Calculated properties

## orthorhombic C4N6 in Cmce
a fit to the RPA's screening (on r2SCAN's bands) results
inverse screening length: 1.32 Å⁻¹

## tetragonal ZnHgMg2Se4 in I-42m
a fit to the RPA's screening (on r2SCAN's bands) results
inverse screening length: 1.16 Å⁻¹